Calculated properties

Task: estimate the r2SCAN+SOC result for the point defect Cu_Ga in ordered LaIn0.5Ga0.5 (No. 123) (1/8 substitution).
Answer: average DOS within approximately ±0.4 eV of the Fermi level 0.643 states/eV per atom

Task: estimate the MS1 result for CaIrPtSi2 (Cmme).
Answer: average DOS within approximately ±0.4 eV of the Fermi level 0.351 states/eV per atom

Q: What does optB88-vdW give for a neutral Pt vacancy (site 2 of 2) in Ru5Pt3 (Cmm2) (32-atom cell)?
A: The average DOS within approximately ±0.4 eV of the Fermi level is 1.176 states/eV per atom.

Q: What does DFT (r2SCAN) give for tantalum diselenide (No. 166)?
A: The average DOS within approximately ±0.4 eV of the Fermi level is 0.466 states/eV per atom.

Task: estimate the N12 result for the point defect Hf_Zr in Zr2PdNi3In2 (No. 115) (1/8 substitution).
Answer: average DOS within approximately ±0.4 eV of the Fermi level 0.701 states/eV per atom

Task: estimate the SOGGA result for the point defect Au_Cu in Ca2Pt3CuGa4 (No. 115) (1/4 substitution).
Answer: average DOS within approximately ±0.4 eV of the Fermi level 0.473 states/eV per atom

Task: estimate the hybrid DFT (HSE06) result for NbMnIrAl (F-43m) (remark: doubtful: the average over energy may be far from the value at the Fermi level itself, and can even change the other way).
Answer: average DOS within approximately ±0.4 eV of the Fermi level 0.014 states/eV per atom

Q: What does DFT-PBEsol give for the point defect Ca_Mg (site 1 of 4) in Mg9In2Al (No. 123) (1/36 substitution)?
A: The average DOS within approximately ±0.4 eV of the Fermi level is 0.418 states/eV per atom.

Q: What does DFT (r2SCAN) give for the neutral point defect V_W (next to 3 Nb and 5 W) in NbW2 (No. 164) (supercell of 36 atoms)?
A: The average DOS within approximately ±0.4 eV of the Fermi level is 0.571 states/eV per atom.

Q: What does r2SCAN-L give for CsCl-type rhodium aluminide?
A: The average DOS within approximately ±0.4 eV of the Fermi level is 0.337 states/eV per atom.

Task: estimate the DFT (r2SCAN) result for the point defect Ta_Cu in θ-Al2Cu (12.5% Ta doping).
Answer: average DOS within approximately ±0.4 eV of the Fermi level 0.354 states/eV per atom

Q: What does r2SCAN+D3(BJ)-ATM+SOC give for the point defect Sb_Ta in K3HfTa2O9 (No. 164) (1/6 substitution)?
A: The average DOS within approximately ±0.4 eV of the Fermi level is 0.402 states/eV per atom.

Task: estimate the hybrid DFT (HSE06) result for Sc6GeTe4S (C2/m).
Answer: average DOS within approximately ±0.4 eV of the Fermi level 0.416 states/eV per atom and alloy formation enthalpy from the C2/m parent compounds Sc6GeS5 and Sc6GeTe5 30.08 meV/atom

Q: What does hybrid DFT (HSE06) give for the neutral point defect V_C (next to 3 Nb and 1 Si) in NbSiC2 (No. 31) (supercell of 32 atoms)?
A: The average DOS within approximately ±0.4 eV of the Fermi level is 0.266 states/eV per atom.

Q: What does hybrid DFT (HSE06) give for the point defect Ga_Al in Ti6Al2N (No. 164) (1/6 substitution) (remark: doubtful: the cells may differ in a second way, such as a distortion that only some of them made, so their differences needn't come from the stated change)?
A: The average DOS within approximately ±0.4 eV of the Fermi level is 0.584 states/eV per atom.

Task: estimate the DFT (r2SCAN) result for a neutral Al vacancy (14-fold site) in RuRh2Al3 (P4/mmm) (24-atom cell).
Answer: average DOS within approximately ±0.4 eV of the Fermi level 0.478 states/eV per atom

Q: What does hybrid DFT (HSE06) give for the point defect Ge_C in Zr4CN3 (No. 123) (1/4 substitution)?
A: The average DOS within approximately ±0.4 eV of the Fermi level is 0.258 states/eV per atom.

Q: What does hybrid DFT (HSE06) give for the point defect Hf_Zr (8-fold site) in ZrNiCuAl (No. 187) (1/8 substitution)?
A: The average DOS within approximately ±0.4 eV of the Fermi level is 0.436 states/eV per atom.

Q: What does DFT-PBEsol give for a neutral In vacancy in AuIn2Sn2Sb (R-3m) (24-atom cell) (remark: doubtful)?
A: The average DOS within approximately ±0.4 eV of the Fermi level is 0.490 states/eV per atom.

Task: estimate the optB88-vdW result for the point defect Ru_Co (site 2 of 10) in Co10NiCu (No. 156) (10% Ru doping).
Answer: average DOS within approximately ±0.4 eV of the Fermi level 1.076 states/eV per atom, DOS spin polarization near EF -36.33 %, total spin moment ms of the cell 13.83 Bohr magnetons and largest on-site spin moment 1.607 Bohr magnetons

Q: What does DFT (r2SCAN) give for the neutral point defect Se_S in ordered Hf2Se0.5S0.5 (No. 187) (supercell of 24 atoms)?
A: The average DOS within approximately ±0.4 eV of the Fermi level is 0.432 states/eV per atom.

Task: estimate the hybrid DFT (HSE06) result for the point defect Mg_Ca in Ca2IrPd3Sn4 (No. 115) (1/8 substitution).
Answer: average DOS within approximately ±0.4 eV of the Fermi level 0.359 states/eV per atom

Task: estimate the HISS result for the neutral point defect V_Zr (15-fold site) in Zr3Pd2Zn7 (No. 12) (supercell of 36 atoms).
Answer: average DOS within approximately ±0.4 eV of the Fermi level 0.537 states/eV per atom

Task: estimate the SOGGA result for the point defect Cu_Mn in V2MoMn (No. 123) (1/8 substitution).
Answer: average DOS within approximately ±0.4 eV of the Fermi level 0.719 states/eV per atom